rocksalt zirconium mononitride in Fm-3m, No. 225; DFT (PBE); crystal density: 7.197 g cm⁻³; a-axis length: 4.596 Å; vs experiment: density 7.35 g/cm³ (fcc), a = 4.577 Å (fcc)